Calculated properties

InAlSb2 (space group P-4m2), +2.4% uniaxial strain along [001], other dimensions held by PET-MAD-S 1.6+D3(BJ) (machine-learned potential) → lowest optical phonon at the zone centre (negative if imaginary) 49.71 cm⁻¹
PbGe₇ (space group P3m1) by SevenNet-0 (machine-learned potential) → lowest optical phonon at the zone centre (negative if imaginary) 22.95 cm⁻¹
Bi₂S₃, nanosheet, biaxial in-plane strain ε = -1% by PET-OMat-S (machine-learned potential) → lowest optical phonon at the zone centre (negative if imaginary) 35.19 cm⁻¹
Pt₈Ge₃Si (space group P-6m2) by MACE-MPA-0 (machine-learned potential) → lowest optical phonon at the zone centre (negative if imaginary) -112.5 cm⁻¹